DFT results

Crystal, Space group, Theory, ΔEf [eV/atom]
Na4ZrTi4O12, P-3, r²SCAN, -3.02
TlPd2S3, "R-3m, No. 166", r²SCAN+rVV10, -0.44
PbSnF4, "R-3m, No. 166", r²SCAN, -2.41
LiVSe2, "P63/mmc, No. 194", r²SCAN, -1.11